Relaxed structures from a DFT study of interstitial H near the interface of HfSiO4 on Si(001)

They can include metastable forms and reference structures, such as a clean host or a free molecule. Learned potentials proposed many of the starting structures, and made any amorphous part.

A periodic cell (H5Hf19O88Si123, charge -1), relaxed in r2SCAN:
235
Lattice="10.8885 0 0 0 10.8885 0 -1.2979 0.0441 32.6726" pbc="T T T"
O 9.248 1.425 0.144
O 1.207 3.936 0.075
O 3.586 6.81 0.069
Si 4.822 5.77 0.444
Si 0.251 5.221 0.47
Si 5.625 10.242 0.454
Si 8.107 2.497 0.641
Si 7.431 8.646 0.637
Si 10.352 0.343 0.696
Si 2.549 7.923 0.732
Si 2.282 2.882 0.762
Si 9.326 4.179 1.746
Si 6.481 1.237 1.777
Si 6.448 6.869 1.806
Si 3.846 4.149 1.917
Si 3.841 9.525 1.864
Si 9.191 9.566 1.893
Si 1.043 1.407 2.054
Si 1.103 6.727 2.072
Si 7.886 5.485 3.106
Si 5.192 2.683 3.168
Si 10.557 8.171 3.241
Si 2.467 10.881 3.247
Si 7.857 0.022 3.293
Si 10.581 2.84 3.303
Si 5.122 8.146 3.297
Si 2.506 5.427 3.4
Si 6.562 4.083 4.522
Si 3.806 1.382 4.597
Si 9.227 1.419 4.619
Si 9.188 6.814 4.586
Si 1.08 9.521 4.592
Si 6.5 9.528 4.639
Si 1.08 4.098 4.703
Si 3.821 6.824 4.719
Si 10.612 0.028 5.942
Si 5.145 0.02 5.979
Si 2.442 2.706 6.005
Si 7.881 2.762 5.971
Si 5.215 5.426 5.967
Si 10.574 5.484 5.979
Si 2.422 8.193 6.01
Si 7.861 8.164 5.989
Si 6.518 1.389 7.32
Si 3.818 4.092 7.328
Si 1.049 6.83 7.345
Si 9.248 9.548 7.31
Si 1.071 1.353 7.366
Si 9.238 4.109 7.355
Si 6.526 6.797 7.376
Si 3.789 9.557 7.367
Si 2.433 0.013 8.74
Si 7.877 0.011 8.665
Si -0.287 2.739 8.709
Si 5.179 2.745 8.683
Si 7.888 5.446 8.738
Si 2.435 5.462 8.666
Si -0.297 8.193 8.692
Si 5.147 8.176 8.717
Si 3.843 1.393 10.046
Si 9.21 1.368 10.046
Si 1.099 4.111 10.055
Si 6.505 4.089 10.095
Si 3.765 6.811 10.071
Si 9.252 6.828 10.067
Si 1.062 9.518 10.077
Si 6.538 9.543 10.064
Si 5.18 0.032 11.405
Si 7.842 2.699 11.438
Si 2.513 2.776 11.384
Si -0.264 5.476 11.4
Si 5.138 5.471 11.429
Si 7.883 8.167 11.427
Si -0.32 10.889 11.371
Si 2.413 8.159 11.452
Si 1.117 1.369 12.603
Si 9.226 4.111 12.699
Si 3.818 9.562 12.738
Si 6.479 6.835 12.794
Si 9.233 9.546 12.787
Si 6.474 1.363 12.872
Si 3.823 4.128 12.852
Si 1.05 6.802 12.851
Si -0.184 2.758 13.866
Si 2.42 0.041 13.991
Si 7.839 5.406 14.052
Si 5.155 8.26 14.132
Si 2.442 5.471 14.212
Si -0.329 8.195 14.175
Si 7.821 10.803 14.169
Si 5.134 2.744 14.26
Si 9.516 1.205 15.09
Si 1.019 4.024 15.43
Si 9.063 6.843 15.427
Si 1.145 9.588 15.418
Si 3.632 1.375 15.502
Si 3.821 6.907 15.528
H 8.645 2.466 15.649
Si 6.509 4.169 15.59
Si 6.502 9.491 15.691
Si -0.513 5.336 16.561
Si -0.102 0.185 16.662
Si 5.555 5.947 16.713
Si 2.738 8.547 16.787
Si 4.884 10.803 16.801
Si 2.005 2.455 16.876
Si 8.173 3.23 16.941
Si 7.298 7.554 16.871
O 9.336 4.299 17.338
O 0.89 1.297 17.443
O 3.845 9.654 17.542
O 0.34 6.209 17.639
H 9.943 10.34 17.633
O 8.208 2.07 18.038
O 5.353 0.84 18.089
H 5.172 5.556 18.091
O 2.095 8.205 18.27
O 2.403 3.004 18.354
O 7.618 7.546 18.494
Hf 0.589 7.176 19.28
O 3.148 0.65 19.612
Si 4.778 1.009 19.584
O -0.325 0.453 19.825
O 9.913 8.565 19.758
Hf 3.196 9.411 19.817
Hf 8.843 1.727 19.917
Hf 1.513 2.094 19.921
O 9.811 5.893 19.985
O -0.123 3.26 20.119
O 4.15 7.738 20.108
O 5.088 2.451 20.224
O 7.516 0.397 20.271
O 4.323 5.05 20.252
O 1.934 6.255 20.316
Hf 8.241 7.298 20.338
O 1.274 9.232 20.313
O 8.318 3.642 20.401
O 5.205 10.542 20.442
Si -0.228 9.844 20.491
Si 9.71 4.393 20.688
Si 3.502 6.371 20.734
Si 4.224 3.617 20.995
O 2.687 3.16 21.067
O 7.598 8.997 21.251
Si 6.618 10.369 21.41
O 7.04 6.229 21.642
O 1.374 0.952 21.868
O 3.169 9.765 22.033
O 9.323 1.667 22.073
O -0.627 9.902 22.054
O 9.94 4.73 22.268
O 3.603 6.564 22.319
O 9.286 7.364 22.34
O 4.884 3.881 22.492
O 6.906 0.579 22.622
O 5.736 9.252 22.585
Si 2.657 0.296 22.687
O 3.821 1.357 22.913
Si 8.012 1.678 23.092
Si 9.648 6.031 23.202
Hf 7.337 8.012 23.174
Hf -0.187 0.402 23.287
O 7.329 3.119 23.34
Hf 6.537 5.053 23.305
Hf 4.114 8.208 23.29
O 5.73 6.975 23.878
O 8.241 5.891 24.041
O 2.065 7.996 24.003
O 1.844 10.898 24.08
Hf 4.564 2.684 24.185
O 0.038 6.171 24.161
O 8.896 1.004 24.326
O 7.836 9.144 24.648
Si 1.33 6.819 24.863
O -0.242 10.032 24.937
O 5.681 1.312 25.002
O 3.965 9.202 25.149
O 5.618 4.386 25.161
O 2.429 5.669 25.209
O 3.003 3.118 25.321
Hf 1.736 9.435 25.702
Hf 8.857 10.331 25.778
Si 2.522 4.393 26.203
O 0.945 7.684 26.178
Si 5.905 1.097 26.565
Si 4.52 9.262 26.677
O 7.441 0.684 26.91
O -1.057 1.18 26.944
O 1.065 4.275 26.934
O 5.647 8.159 27.052
O 5.055 10.726 27.059
Hf 5.705 4.419 27.201
O 1.206 10.638 27.193
O 5.609 2.49 27.296
O 3.585 4.612 27.439
O 8.983 9.181 27.39
O 3.154 9.097 27.513
O 7.624 4.704 27.731
Si 0.209 0.774 27.811
O 1.131 2.011 28.395
O 5.191 6.139 28.641
Si 5.802 7.647 28.61
Hf 8.408 1.092 28.671
Hf 0.599 4.092 28.782
O 9.569 3.198 28.885
Si 8.48 8.887 28.89
Si 8.644 4.59 28.983
O 7.389 7.674 28.976
O 3.535 0.839 29.061
O -0.926 5.603 29.058
O -0.586 0.29 29.174
O 5.248 3.801 29.549
O 7.842 10.26 29.456
Si 2.309 1.691 29.578
O 1.617 5.713 29.642
O 4.913 8.566 29.577
Hf 3.682 5.041 29.706
Hf 3.352 9.772 29.671
O 7.171 2.069 29.774
O -1.084 8.5 29.812
O 2.409 3.305 29.89
O 1.619 8.775 29.926
O 7.721 4.544 30.326
Si 6.547 3.39 30.431
Hf 0.176 7.01 30.411
O 1.572 0.67 30.61
Hf 0.193 10.098 30.744
O 3.972 5.385 31.592
O 3.849 10.251 31.567
O -0.948 6.09 31.728
H 6.554 8.285 31.939
O 6.118 3.18 31.965
O -1.048 10.79 32.043
O 0.402 8.422 32.06
H 1.688 2.228 32.339

A periodic cell (H5Hf19O88Si123, charge -1), relaxed in r2SCAN:
235
Lattice="10.8885 0 0 0 10.8885 0 -1.2979 0.0441 32.6726" pbc="T T T"
O 1.21 3.939 0.048
O 9.248 1.428 0.126
O 3.592 6.815 0.055
Si 0.254 5.224 0.445
Si 4.827 5.774 0.425
Si 5.63 10.246 0.428
Si 8.108 2.499 0.624
Si 7.435 8.65 0.608
Si 10.352 0.347 0.676
Si 2.284 2.887 0.735
Si 2.552 7.925 0.712
Si 9.331 4.182 1.72
Si 6.482 1.238 1.753
Si 6.454 6.873 1.778
Si 3.845 9.531 1.836
Si 3.848 4.152 1.892
Si 9.192 9.569 1.868
Si 1.045 1.413 2.029
Si 1.106 6.727 2.048
Si 5.194 2.686 3.139
Si 7.89 5.489 3.076
Si 10.56 8.173 3.211
Si 2.47 10.886 3.216
Si 7.857 0.024 3.266
Si 10.583 2.845 3.276
Si 5.125 8.15 3.263
Si 2.508 5.43 3.374
Si 6.565 4.087 4.487
Si 3.808 1.385 4.565
Si 9.226 1.425 4.588
Si 9.192 6.818 4.554
Si 1.083 9.526 4.558
Si 6.499 9.53 4.605
Si 1.082 4.102 4.673
Si 3.825 6.83 4.685
Si 5.146 0.021 5.947
Si 10.614 0.034 5.906
Si 7.88 2.769 5.943
Si 5.219 5.43 5.931
Si 10.577 5.489 5.949
Si 2.445 2.71 5.971
Si 2.426 8.199 5.977
Si 7.86 8.167 5.952
Si 1.075 1.357 7.327
Si 6.519 1.389 7.285
Si 3.825 4.094 7.288
Si 9.241 4.115 7.325
Si 1.053 6.838 7.309
Si 6.531 6.798 7.34
Si 3.79 9.562 7.337
Si 9.247 9.552 7.264
Si 7.882 0.013 8.627
Si 2.445 5.468 8.627
Si 2.429 0.018 8.71
Si -0.285 2.74 8.677
Si 5.175 2.742 8.652
Si 7.892 5.454 8.714
Si -0.299 8.205 8.65
Si 5.154 8.178 8.685
Si 3.829 1.4 10.023
Si 9.215 1.366 10.016
Si 1.108 4.116 10.011
Si 3.77 6.813 10.034
Si 9.251 6.855 10.037
Si 1.052 9.525 10.043
Si 6.545 9.55 10.027
Si 6.511 4.079 10.055
Si 5.175 0.027 11.376
Si 7.85 2.686 11.414
Si 2.499 2.786 11.374
Si -0.252 5.493 11.36
Si 5.153 5.468 11.388
Si 2.416 8.175 11.41
Si 7.882 8.183 11.42
Si -0.324 10.892 11.373
Si 1.109 1.381 12.616
Si 9.25 4.113 12.648
Si 3.852 9.515 12.706
Si 6.488 1.333 12.845
Si 3.835 4.133 12.816
Si 1.073 6.812 12.812
Si 6.456 6.853 12.758
Si 9.221 9.561 12.804
Si -0.2 2.778 13.922
Si 2.462 0.03 13.964
Si 7.844 5.413 14
Si 5.16 2.746 14.221
Si 2.494 5.51 14.198
Si -0.316 8.181 14.161
Si 5.282 8.358 14.161
Si 7.86 10.872 14.23
Si 9.352 1.471 15.274
Si 1.091 4.058 15.404
Si 9.072 6.822 15.404
Si 1.173 9.581 15.388
Si 3.688 1.356 15.476
Si 6.61 4.088 15.547
Si 3.912 6.944 15.463
Si 6.901 9.751 16.138
Si -0.493 5.315 16.548
Si -0.091 0.222 16.599
Si 5.611 5.889 16.672
Si 8.373 2.987 16.767
Si 2.781 8.544 16.791
Si 2.055 2.458 16.871
Si 7.319 7.521 16.9
Si 4.944 10.828 16.853
O 9.379 4.217 17.232
H 7.808 10.402 17.174
O 0.939 1.295 17.386
O 3.865 9.673 17.551
H 10.063 10.354 17.635
O 0.305 6.207 17.651
H 5.203 5.513 18.049
O 5.277 0.939 18.127
O 8.202 2.096 18.098
O 2.109 8.204 18.26
O 2.409 3 18.362
O 7.659 7.408 18.518
Hf 0.582 7.192 19.277
Si 4.75 1.04 19.634
O 3.124 0.664 19.666
O -0.328 0.479 19.831
O 9.905 8.576 19.764
Hf 3.195 9.425 19.823
Hf 8.824 1.752 19.937
Hf 1.505 2.113 19.944
O 9.836 5.9 20.028
O -0.129 3.272 20.142
O 4.152 7.753 20.116
O 7.51 0.403 20.295
O 5.074 2.466 20.295
O 4.32 5.066 20.264
O 1.932 6.273 20.307
O 1.268 9.251 20.291
Hf 8.255 7.284 20.366
O 8.316 3.664 20.464
Si -0.235 9.864 20.482
O 5.196 10.552 20.451
Si 9.714 4.403 20.73
Si 3.496 6.389 20.736
Si 4.205 3.645 21.028
O 2.665 3.194 21.088
O 7.585 8.991 21.259
Si 6.615 10.372 21.417
O 7.041 6.229 21.675
O 1.364 0.972 21.886
O 3.152 9.772 22.041
O 9.319 1.675 22.108
O -0.623 9.913 22.051
O 9.951 4.737 22.311
O 3.579 6.581 22.321
O 9.281 7.37 22.38
O 4.859 3.914 22.524
O 6.901 0.566 22.645
O 5.721 9.253 22.592
Si 2.648 0.306 22.695
O 3.817 1.365 22.918
Si 7.998 1.673 23.113
Si 9.643 6.037 23.242
Hf 7.32 8.014 23.183
Hf -0.197 0.41 23.292
Hf 6.535 5.056 23.325
Hf 4.102 8.214 23.296
O 7.292 3.104 23.366
O 5.712 6.975 23.889
O 2.054 8.002 24.019
O 8.234 5.884 24.075
O 1.838 10.908 24.089
Hf 4.571 2.682 24.193
O 0.027 6.178 24.207
O 8.882 1 24.347
O 7.821 9.139 24.665
Si 1.329 6.825 24.888
O -0.246 10.029 24.944
O 5.668 1.296 25.015
O 5.614 4.388 25.181
O 2.436 5.677 25.221
O 3.959 9.214 25.155
O 3.007 3.12 25.325
Hf 1.73 9.444 25.703
Hf 8.851 10.326 25.779
Si 2.524 4.393 26.203
O 0.955 7.691 26.206
Si 5.903 1.092 26.576
Si 4.52 9.261 26.678
O 7.441 0.682 26.917
O -1.058 1.185 26.945
O 1.064 4.276 26.93
O 5.644 8.153 27.051
O 5.063 10.718 27.081
Hf 5.706 4.415 27.207
O 1.21 10.641 27.205
O 5.612 2.485 27.305
O 3.581 4.609 27.447
O 8.981 9.182 27.397
O 3.157 9.097 27.521
O 7.627 4.706 27.73
Si 0.207 0.78 27.809
O 1.129 2.017 28.394
O 5.191 6.139 28.641
Si 5.8 7.647 28.609
Hf 8.408 1.094 28.671
Hf 0.599 4.094 28.776
O 9.57 3.204 28.888
Si 8.475 8.892 28.893
Si 8.646 4.595 28.981
O -0.925 5.609 29.05
O 7.386 7.677 28.98
O 3.536 0.845 29.052
O -0.587 0.296 29.173
O 5.248 3.802 29.544
O 7.841 10.264 29.463
Si 2.309 1.695 29.573
O 1.619 5.716 29.634
O 4.911 8.564 29.578
Hf 3.351 9.774 29.648
Hf 3.681 5.043 29.692
O 7.175 2.073 29.778
O -1.085 8.505 29.81
O 2.408 3.308 29.89
O 1.618 8.773 29.917
O 7.722 4.551 30.324
Si 6.548 3.397 30.425
Hf 0.178 7.015 30.391
O 1.575 0.67 30.604
Hf 0.197 10.099 30.731
O 3.853 10.26 31.548
O 3.979 5.387 31.579
O -0.951 6.097 31.711
H 6.562 8.291 31.911
O 6.113 3.189 31.958
O 0.401 8.423 32.048
O -1.046 10.79 32.03
H 1.694 2.229 32.317

A periodic cell (H5Hf19O88Si123, charge +1), relaxed in r2SCAN:
235
Lattice="10.8885 0 0 0 10.8885 0 -1.2979 0.0441 32.6726" pbc="T T T"
O 1.206 3.954 0.046
O 3.594 6.834 0.048
O 9.247 1.457 0.127
Si 0.252 5.239 0.444
Si 4.828 5.791 0.417
Si 5.638 10.272 0.449
Si 8.103 2.525 0.621
Si 7.442 8.677 0.607
Si 10.351 0.378 0.68
Si 2.283 2.9 0.722
Si 2.556 7.939 0.719
Si 9.329 4.207 1.715
Si 6.487 1.264 1.757
Si 6.456 6.898 1.768
Si 3.847 9.552 1.84
Si 3.848 4.169 1.879
Si 9.196 9.595 1.865
Si 1.046 1.44 2.03
Si 1.108 6.742 2.049
Si 5.196 2.714 3.131
Si 7.893 5.52 3.065
Si 2.473 0.024 3.21
Si 10.567 8.2 3.2
Si 7.864 0.052 3.263
Si 10.586 2.877 3.27
Si 5.133 8.175 3.26
Si 2.514 5.448 3.365
Si 6.567 4.119 4.471
Si 9.195 6.85 4.541
Si 1.086 9.555 4.545
Si 3.811 1.416 4.554
Si 9.231 1.456 4.577
Si 6.506 9.561 4.598
Si 1.085 4.132 4.665
Si 3.828 6.854 4.672
Si 5.153 0.057 5.933
Si 10.62 0.066 5.889
Si 7.883 2.804 5.923
Si 5.225 5.461 5.915
Si 10.582 5.526 5.933
Si 7.87 8.202 5.941
Si 2.449 2.742 5.958
Si 2.43 8.229 5.957
Si 1.076 1.391 7.308
Si 6.527 1.429 7.27
Si 3.828 4.131 7.27
Si 9.241 4.153 7.3
Si 6.533 6.835 7.318
Si 1.058 6.875 7.293
Si 3.792 9.595 7.311
Si 9.258 9.591 7.252
Si 7.893 0.056 8.61
Si -0.286 2.78 8.646
Si 5.181 2.785 8.632
Si 2.451 5.507 8.606
Si -0.284 8.248 8.638
Si 2.434 0.052 8.682
Si 7.898 5.498 8.687
Si 5.156 8.216 8.657
Si 3.829 1.438 9.987
Si 9.224 1.413 9.995
Si 6.515 4.133 10.028
Si 1.104 4.156 9.974
Si 3.772 6.862 10.012
Si 9.256 6.897 10.008
Si 1.07 9.571 10.032
Si 6.544 9.59 9.993
Si -0.303 0.06 11.349
Si 5.179 0.071 11.338
Si 2.49 2.82 11.324
Si -0.24 5.543 11.323
Si 7.852 2.743 11.381
Si 5.147 5.511 11.364
Si 2.427 8.215 11.406
Si 7.893 8.241 11.381
Si 1.139 1.419 12.603
Si 9.272 4.155 12.602
Si 6.488 6.885 12.72
Si 3.84 9.603 12.698
Si 6.477 1.395 12.791
Si 3.801 4.177 12.761
Si 1.063 6.861 12.793
Si 9.235 9.615 12.758
Si -0.176 2.836 13.873
Si 2.47 0.09 14.004
Si 7.918 5.489 13.968
Si -0.318 8.247 14.131
Si 5.175 8.286 14.12
Si 5.075 2.746 14.157
Si 2.471 5.535 14.163
Si 7.814 10.894 14.158
Si 9.366 1.453 15.144
Si 6.403 4.299 15.315
Si 1.085 4.103 15.4
Si 9.085 6.913 15.407
Si 1.162 9.616 15.385
Si 3.674 1.421 15.55
Si 3.817 6.95 15.527
Si 6.525 9.53 15.666
H 7.136 3.377 16.434
Si -0.46 5.42 16.519
Si -0.135 0.239 16.562
Si 5.581 5.98 16.703
Si 8.694 2.892 16.802
Si 2.725 8.597 16.834
Si 4.929 10.809 16.846
Si 2.004 2.504 16.896
Si 7.326 7.596 16.909
O 9.353 4.321 17.158
O 0.833 1.373 17.297
O 3.893 9.649 17.49
O 0.309 6.293 17.637
H 9.948 10.41 17.578
H 5.242 5.433 18.04
O 5.505 0.739 18.136
O 8.6 2.002 18.09
O 2.051 8.305 18.295
O 2.362 3.02 18.375
O 7.627 7.562 18.525
Hf 0.602 7.191 19.336
O 2.777 0.458 19.589
Si 5.79 1.011 19.695
O 9.868 8.588 19.819
O -0.267 0.4 19.908
Hf 3.152 9.472 19.932
Hf 9.045 1.828 20.033
Hf 1.641 2.02 19.995
O 9.835 5.932 20.033
O 7.341 0.84 20.063
O 4.17 7.721 20.116
O 5.22 2.435 20.18
O -0.085 3.254 20.197
O 4.406 5.01 20.238
O 1.99 6.169 20.191
O 8.385 3.692 20.436
Hf 8.232 7.327 20.406
O 1.247 9.04 20.467
Si -0.2 9.797 20.586
O 5.253 10.563 20.574
Si 9.78 4.435 20.739
Si 3.54 6.33 20.679
Si 4.339 3.562 20.964
O 2.822 3.084 21.109
O 7.493 9.043 21.358
O 7.046 6.231 21.665
Si 6.357 10.168 21.771
O 1.371 0.944 22.025
O 9.323 1.59 22.122
O 3.154 9.704 22.116
O -0.625 9.867 22.139
O 9.976 4.755 22.323
O 3.524 6.462 22.284
O 9.264 7.366 22.403
O 4.951 3.808 22.49
O 6.905 0.551 22.595
Si 2.656 0.238 22.793
O 5.621 9.177 22.838
O 3.861 1.255 22.99
Si 8.021 1.622 23.142
O 7.404 3.089 23.343
Hf 6.532 4.965 23.331
Si 9.634 6.031 23.267
Hf 7.311 7.89 23.296
Hf -0.168 0.338 23.395
Hf 3.968 8.035 23.364
O 5.665 6.852 23.898
O 1.971 7.925 24.035
O 8.203 5.901 24.077
Hf 4.54 2.655 24.205
O 1.86 10.82 24.192
O -0.041 6.143 24.297
O 8.871 0.922 24.367
O 7.798 9.087 24.703
Si 1.289 6.756 24.948
O 5.778 1.359 24.971
O -0.252 9.955 25.018
O 5.622 4.337 25.155
O 2.422 5.614 25.199
O 3.898 9.039 25.211
O 2.984 3.065 25.345
Hf 1.726 9.372 25.812
Hf 8.841 10.262 25.848
Si 2.512 4.35 26.216
O 0.98 7.603 26.289
Si 5.917 1.088 26.54
Si 4.512 9.236 26.703
O 7.415 0.608 26.946
O 1.053 4.259 26.938
O 4.977 10.75 26.929
O 9.807 1.127 26.957
O 5.681 8.2 27.114
Hf 5.706 4.4 27.222
O 5.63 2.469 27.293
O 1.156 10.556 27.294
O 3.583 4.586 27.436
O 8.958 9.108 27.436
O 3.163 9.093 27.573
O 7.619 4.711 27.731
Si 0.179 0.751 27.847
O 1.126 1.991 28.377
O 5.162 6.143 28.633
Hf 8.375 1.078 28.701
Si 5.789 7.644 28.663
Hf 0.588 4.075 28.787
O 9.556 3.195 28.878
Si 8.455 8.86 28.945
O 3.556 0.826 29.033
Si 8.644 4.595 28.982
O -0.922 5.6 29.055
O 7.369 7.647 29.057
O -0.624 0.317 29.219
Si 2.324 1.673 29.545
O 5.255 3.808 29.52
O 7.819 10.243 29.483
O 1.617 5.695 29.638
O 4.891 8.555 29.628
Hf 3.668 5.037 29.693
Hf 3.333 9.774 29.697
O 7.155 2.065 29.804
O -1.09 8.504 29.844
O 2.411 3.285 29.871
O 1.609 8.744 29.946
O 7.721 4.549 30.324
Si 6.54 3.406 30.428
Hf 0.189 7.014 30.399
O 1.599 0.628 30.568
Hf 0.186 10.09 30.75
O 3.976 5.388 31.575
O 3.856 10.289 31.573
O -0.955 6.112 31.714
H 6.568 8.325 31.909
O 6.097 3.215 31.961
O -1.034 10.818 32.045
O 0.387 8.435 32.071
H 1.68 2.234 32.3

A periodic cell (H5Hf19O88Si123, charge +1), relaxed in r2SCAN:
235
Lattice="10.8885 0 0 0 10.8885 0 -1.2979 0.0441 32.6726" pbc="T T T"
O 1.216 3.96 0.045
O 9.252 1.462 0.129
O 3.603 6.843 0.054
Si 0.258 5.242 0.444
Si 4.834 5.797 0.419
Si 5.641 10.274 0.442
Si 8.108 2.529 0.623
Si 7.448 8.68 0.602
Si 10.356 0.381 0.678
Si 2.293 2.905 0.721
Si 2.557 7.946 0.713
Si 9.338 4.209 1.716
Si 6.493 1.264 1.756
Si 6.466 6.901 1.767
Si 3.853 9.555 1.837
Si 3.857 4.173 1.88
Si 9.203 9.597 1.863
Si 1.056 1.442 2.026
Si 1.116 6.745 2.047
Si 5.206 2.717 3.131
Si 7.903 5.523 3.065
Si 2.484 0.029 3.209
Si 10.576 8.204 3.199
Si 7.875 0.055 3.26
Si 10.597 2.878 3.268
Si 5.142 8.178 3.257
Si 2.524 5.453 3.364
Si 6.58 4.12 4.473
Si 9.207 6.852 4.541
Si 1.098 9.557 4.544
Si 3.823 1.418 4.554
Si 9.243 1.457 4.575
Si 6.518 9.562 4.594
Si 1.097 4.133 4.663
Si 3.84 6.856 4.671
Si 5.169 0.059 5.929
Si 10.633 0.069 5.888
Si 7.9 2.805 5.923
Si 5.237 5.462 5.916
Si 10.597 5.528 5.931
Si 7.883 8.205 5.939
Si 2.464 2.746 5.958
Si 2.444 8.23 5.956
Si 1.093 1.393 7.306
Si 6.543 1.429 7.268
Si 3.842 4.131 7.274
Si 9.261 4.153 7.3
Si 6.547 6.837 7.316
Si 1.074 6.873 7.293
Si 3.813 9.594 7.305
Si 9.273 9.591 7.25
Si 7.908 0.056 8.608
Si 5.199 2.783 8.633
Si 2.463 5.505 8.614
Si -0.267 8.248 8.635
Si 2.462 0.057 8.671
Si -0.26 2.786 8.65
Si 7.917 5.501 8.679
Si 5.167 8.21 8.658
Si 3.846 1.439 9.99
Si 9.244 1.415 9.988
Si 6.533 4.14 10.02
Si 1.128 4.153 9.996
Si 3.787 6.854 10.02
Si 9.278 6.892 10.005
Si 1.108 9.567 10.012
Si 6.561 9.585 9.988
Si -0.248 0.072 11.317
Si 5.19 0.056 11.332
Si 2.53 2.822 11.35
Si -0.229 5.541 11.335
Si 7.887 2.766 11.37
Si 5.161 5.502 11.372
Si 2.44 8.21 11.412
Si 7.899 8.223 11.372
Si 1.163 1.423 12.614
Si 9.279 4.174 12.634
Si 6.524 6.851 12.725
Si 3.848 9.602 12.707
Si 9.312 9.576 12.692
Si 6.448 1.444 12.755
Si 3.849 4.165 12.805
Si 1.077 6.856 12.806
Si 8.076 0.248 13.904
Si -0.134 2.864 13.875
Si 2.478 0.082 14.018
Si 7.872 5.44 14.022
Si 5.168 8.233 14.092
Si 5.156 2.781 14.233
Si 2.491 5.532 14.174
Si -0.313 8.234 14.155
Si 9.414 1.572 15.233
H 7.508 10.226 15.198
Si 1.102 4.119 15.421
Si 9.074 6.888 15.41
Si 1.165 9.607 15.397
Si 3.69 1.428 15.539
Si 6.621 4.099 15.542
Si 3.853 6.904 15.555
Si 6.348 9.306 15.839
Si -0.12 0.252 16.57
Si -0.471 5.404 16.55
Si 8.414 3.054 16.741
Si 5.585 5.83 16.721
Si 2.714 8.559 16.848
Si 2.021 2.509 16.903
Si 4.871 10.821 16.89
Si 7.312 7.44 16.972
O 9.372 4.314 17.197
O 0.862 1.367 17.317
O 3.845 9.65 17.513
H 9.941 10.427 17.573
O 0.297 6.3 17.65
O 8.364 2.11 18.036
H 5.177 5.427 18.089
O 5.468 0.743 18.159
O 2.039 8.274 18.304
O 2.381 3.028 18.378
O 7.607 7.466 18.576
Hf 0.579 7.186 19.355
O 2.764 0.457 19.591
Si 5.776 1.007 19.717
O 9.832 8.584 19.809
O -0.316 0.408 19.863
Hf 8.994 1.86 19.918
Hf 3.124 9.468 19.939
Hf 1.621 2.021 19.984
O 7.329 0.811 20.065
O 9.836 5.93 20.069
O 4.153 7.723 20.125
O 5.213 2.431 20.21
O -0.106 3.253 20.181
O 1.973 6.173 20.214
O 4.39 5.009 20.253
O 8.364 3.706 20.425
O 1.208 9.061 20.446
Hf 8.225 7.305 20.451
Si -0.245 9.813 20.554
O 5.234 10.555 20.584
Si 3.527 6.331 20.69
Si 9.766 4.422 20.753
Si 4.318 3.56 20.976
O 2.799 3.083 21.105
O 7.474 9.027 21.379
O 7.024 6.221 21.699
Si 6.341 10.16 21.779
O 1.348 0.943 21.995
O 9.288 1.594 22.054
O 3.128 9.701 22.112
O -0.662 9.875 22.111
O 9.948 4.734 22.342
O 3.517 6.461 22.295
O 9.248 7.354 22.434
O 4.918 3.811 22.507
O 6.878 0.552 22.595
Si 2.63 0.241 22.776
O 5.599 9.174 22.849
O 3.831 1.26 22.979
Si 8.009 1.631 23.09
O 7.381 3.09 23.323
Hf 6.51 4.957 23.346
Si 9.613 6.011 23.291
Hf 7.289 7.886 23.323
Hf -0.198 0.351 23.355
Hf 3.952 8.034 23.374
O 5.642 6.856 23.926
O 1.949 7.926 24.033
O 8.183 5.889 24.104
Hf 4.502 2.651 24.211
O 1.828 10.832 24.17
O 8.862 0.945 24.327
O -0.052 6.122 24.309
O 7.771 9.107 24.712
O 5.724 1.346 24.982
Si 1.269 6.762 24.955
O -0.277 9.972 24.993
O 5.599 4.324 25.166
O 2.413 5.633 25.218
O 3.869 9.066 25.21
O 2.951 3.074 25.351
Hf 1.697 9.388 25.791
Hf 8.826 10.297 25.828
Si 2.493 4.361 26.225
O 0.949 7.623 26.284
Si 5.892 1.087 26.55
Si 4.486 9.234 26.704
O 7.407 0.642 26.934
O 9.797 1.153 26.948
O 1.033 4.276 26.947
O 4.989 10.73 26.965
O 5.643 8.173 27.095
Hf 5.688 4.395 27.227
O 5.597 2.466 27.304
O 1.148 10.583 27.269
O 3.566 4.589 27.446
O 8.95 9.142 27.42
O 3.138 9.096 27.574
O 7.604 4.704 27.732
Si 0.169 0.769 27.834
O 1.116 2.004 28.378
O 5.157 6.138 28.643
Si 5.777 7.643 28.649
Hf 8.366 1.09 28.694
Hf 0.576 4.082 28.795
O 9.545 3.2 28.886
Si 8.445 8.875 28.925
O 3.541 0.832 29.034
Si 8.63 4.598 28.983
O 7.361 7.66 29.027
O -0.938 5.606 29.056
O -0.631 0.323 29.205
Si 2.311 1.681 29.547
O 5.239 3.804 29.53
O 7.809 10.255 29.475
O 1.604 5.703 29.645
O 4.885 8.559 29.616
Hf 3.658 5.039 29.697
Hf 3.326 9.777 29.687
O 7.148 2.071 29.805
O -1.103 8.511 29.829
O 2.398 3.291 29.88
O 1.598 8.752 29.94
O 7.707 4.557 30.325
Si 6.53 3.409 30.432
Hf 0.174 7.021 30.392
O 1.585 0.638 30.571
Hf 0.177 10.096 30.736
O 3.977 5.392 31.578
O 3.853 10.291 31.568
O -0.961 6.115 31.715
H 6.576 8.328 31.905
O 6.096 3.217 31.968
O -1.038 10.819 32.04
O 0.385 8.438 32.065
H 1.694 2.24 32.301
